Formula	Symmetry	System	Theory	Remark	Result
low quartz (O<sub>2</sub>Si)	-	phosphorus incorporated on the silicon sublattice next to a silicon vacancy defect (PSi–VSi), charge -3, C1 symmetry, local vibrational mode: the highest of 2 found about its light atoms, mainly a stretch of O-P	PBEsol at r²SCAN's lattice	its lab check passed, but had no case like this; further local modes may be missing	harmonic frequency 1316 cm^-1
hexagonal GaN	-	fluorine incorporated on the nitrogen sublattice next to fluorine incorporated on the nitrogen sublattice (FN–FN), charge +2, C1 symmetry, local vibrational mode: the highest of 2, in a phonon gap	RPBE at r²SCAN's lattice	its lab check passed, but had no case like this	harmonic frequency 380 cm^-1
β-Si3N4(0001) with 6.0 NH2 and 6.0 NH per nm²	-	band of the bend of CH bonded to two C and Hf (mixed with the C-C stretch of CH bonded to two C and Hf; the 3rd highest in wavenumber of 5 such; 6 modes per cell) at the reacting site after the step N-H* + Hf(MeCp)2Me(OMe) → N-Hf(MeCp)2(OMe)* + CH4, 1.5 nm² cell	r²SCAN+rVV10	such values missed their lab check in r2SCAN+rVV10; the product may have lower forms	harmonic band position averaged over modes with intensities as weights 1080 cm^-1; harmonic vibrational frequency upon H-to-D isotopic substitution 859 cm^-1
H-terminated Si(110) (apart from the reaction site)	-	gain peak (mostly the Si-H stretch of SiH bonded to three Si) in the infrared difference spectrum (after less before, reacting groups only, field normal to the surface, 20 cm-1 line width) of the step SiH3CH3(g) → SiH2CH3* + H* (at two bonded surface atoms (bare Si and bare Si)), 1.3 nm² cell	r²SCAN+rVV10	the product may have lower forms	harmonic vibrational frequency 2141 cm^-1
hydroxyl-terminated monoclinic HfO<sub>2</sub>(-111) with 2.3 terminal and 2.3 bridged OH per nm²	-	band of the rock of CH3 bonded to C (mixed with the C-C stretch of CH3 bonded to C; the lower in wavenumber of 2 such; one mode per cell) at the reacting site after the step OH* + EtSH → SEt* + H2O, 1.3 nm² cell	DFT (PBEsol)	such values missed their lab check in r2SCAN+rVV10; the product may have lower forms	harmonic vibrational frequency 955 cm^-1
4H-SiC	P63mc	Ti on Si's site next to interstitial H, 4H polytype, charge +1, Cs symmetry, local vibrational mode: the highest of 2, mainly a stretch of C-H	HSE06 at r²SCAN's lattice	rough, as the stretch pulls hard on its neighbours	harmonic frequency 3258 cm^-1